DFT-r2SCAN predicts that TaFeGa5 in P4/mmm (-1.5% biaxial strain in the (001) plane) has a R at 589 nm of 49.23 %, a n(589 nm) of 3.350, an optical constant k at λ = 589 nm of 2.733, a n(193 nm) of 1.637 and an optical constant k at λ = 193 nm of 3.183. DFT-PBEsol gives Mn2 O6 Y1 in P-31m, trigonal (remark: doubtful: two programs disagree under PBEsol) a R at 589 nm of 30.34 %, a n(589 nm) of 3.406, an optical constant k at λ = 589 nm of 0.383 and an optical constant k at λ = 193 nm of 1.565.